DD-PBE0 on HSE06 geometries predicts that a Ni_Sn center in rutile SnO2 [P4_2/mnm] (charge +1, spin 1/2, about C2v symmetry, nucleus: Sn with 6 O at 2.06 to 2.09 Å, 4.89 Å from the atom with the most spin, mean of 4 alike) (remark: the isotropic part lacks core polarization) has a ¹¹⁹Sn isotropic hyperfine parameter of 9.03 MHz and an anisotropic part (A∥ − a)/2 of the ¹¹⁹Sn hyperfine interaction of -0.55 MHz.